Simulation summary

- BF<sub>2</sub>* dissociation to BF* + F* at the (211) surface of iridium: rev-vdW-DF2 d(B–F) at the transition state for the bond being cleaved 2.07 Å, absolute value of the transition-state imaginary frequency, frozen slab 290 1/cm, transition-state net Bader charge of the adsorbate -0.21 e, zero-point energy correction to the forward activation energy -0.04 eV